Computed values

According to DFT (r2SCAN), tetragonal ordered Hf0.5Zr0.5N (P4/mmm, #123) (-3% biaxial strain in (001), no Poisson relaxation) has a DOS near E_F (about ±0.2 eV) of 0.280 states/eV per atom and an average v_F of 10.82 10⁵ m/s.
According to DFT (PBE), hexagonal scandium magnesium germanide (ScMgGe) (P63/mmc, #194) has a DOS near E_F (about ±0.2 eV) of 0.412 states/eV per atom.